| crystal | space group | case | functional | remark | result | experiment |
|---|---|---|---|---|---|---|
| trigonal TaNbW2S8 | #156 | neutral vacancy on the tungsten sublattice (V_W) (site 1 of 2), 36-atom host supercell | r2SCAN+rVV10 | - | mean outward shift of the defect site's first shell of neighbours 0.049 Å; largest shift of a host atom 0.324 Å | - |
| Ti5Mo | P-1 | - | GGA-PBEsol | - | volume 16.2 Å³/atom | - |
| tetragonal Mg2Sc3Zr | #123 | - | PET-MAD-S 1.6 (machine-learned potential) | - | volume 23.9 Å³/atom | - |
| cubic V6MoAl | #200 | neutral vacancy on the aluminum sublattice (v_Al), 32-atom host supercell | GGA-PBEsol | - | density of states within about 0.4 eV of the Fermi level 1.224 states/eV per atom | - |
| α-cristobalite silica | #92 | - | r2SCAN+rVV10 | - | computed widest gap near the Fermi level 6.350 eV; computed gap between filled and empty levels 6.350 eV | SiO2 (phase not stated): band gap = 9.0 eV (indirect) |
| Mg6ZrS8 | I4/mmm | Sb substituting for S (6-fold site), 1 in 16 | GGA-PBEsol | doubtful | net spin moment of the cell 0.327 μB; largest spin moment on one atom 0.083 μB | - |
| trigonal Zn2Al7 | #162 | (10-10) surface, 4.2 Å thick film | HISS | - | computed band gap 0.00 eV | - |
| monoclinic Ag3SbS2Se2 | #5 | phosphorus dopant on a sulfur site (P_S), sublattice concentration 1/8 | GGA-PBEsol | - | computed gap between filled and empty levels 0.000 eV | - |
| Ta2MoCo9 | P-3m1 | neutral Co vacancy (next to 8 Co, 1 Mo and 3 Ta), 36-atom cell, from the pure elements | r²SCAN | - | formation energy 1.88 eV | - |
| Ti5Ge2Si | Fmmm | - | HSE | - | density of states within about 0.4 eV of the Fermi level 0.769 states/eV per atom | - |
| monoclinic BaAu3Si | #11 | arsenic dopant on a silicon site (As_Si), sublattice concentration 1/6 | r²SCAN | - | density of states within about 0.4 eV of the Fermi level 0.355 states/eV per atom | - |
| monoclinic SnGeS2Se2 | #11 | indium dopant on a tin site (In_Sn), sublattice concentration 1/4 | r2SCAN+rVV10 | - | lattice constant a 6.288 Å; lattice constant b 3.610 Å; lattice constant c 12.18 Å; mean distance from the doped site to its 6 nearest neighbours 2.658 Å; change in volume per atom -0.042 % | - |
| NaLaTi2O6 | R3 | neutral Ti-on-La antisite, 40-atom cell | GW (G0W0 from r2SCAN) | - | computed widest gap near the Fermi level 2.500 eV; computed gap between filled and empty levels 1.710 eV | - |
| Cu4NiSi2S7 | P1 | Cd substituting for Cu (site 2 of 2), 1 in 8 | HSE | - | net spin moment of the cell 3 μB; largest spin moment on one atom 1.463 μB | - |
| trigonal In3Ga5Se8 | #156 | neutral vacancy on the gallium sublattice (V_Ga) (site 3 of 5), supercell size: 64 atoms, reference: pure elements | DFT-LDA | doubtful: it includes the strain energy of another functional's geometry | formation energy 2.24 eV | - |
| hexagonal Li6AsSb | #187 | (11-20) surface, 11.2 Å thick film | rVV10 | - | electron affinity 3.48 eV | - |
| thoreaulite (Ta2SnO6) | - | vanadium dopant on a tantalum site, doped with 12.5% vanadium | DFT-LDA | - | computed widest gap near the Fermi level 1.389 eV; computed gap between filled and empty levels 1.389 eV | - |
| triclinic BaLaZnNbO6 | #1 | - | HISS | - | computed widest gap near the Fermi level 5.741 eV; computed gap between filled and empty levels 5.741 eV | - |
| orthorhombic Cd2SSe | #59 | neutral sulfur on the selenium site (S_Se), 32-atom host supercell | GGA-PBEsol | - | density of states within about 0.4 eV of the Fermi level 0.273 states/eV per atom | - |
| hexagonal TiNbAl | #194 | (10-10) surface, 7.9 Å thick film | WC | - | computed band gap 0.00 eV | - |
| tetragonal Hf3Ge2 | #127 | (101) surface, 8.1 Å thick film | r²SCAN | - | work function 3.88 eV | - |
| tetragonal GdNi2O4 | #88 | - | HISS | - | largest spin moment on one atom 6.941 μB | - |
| LaCrSe3 | Pnma | (010) surface, 5.9 Å film | HSE | - | computed band gap 0.97 eV | - |
| D03-ordered triiron aluminide | - | chromium dopant on an aluminum site (Cr_Al), sublattice concentration 1/8 | SCAN+rVV10 | doubtful: it includes the strain energy of another functional's geometry | substitution energy 0.85 eV | - |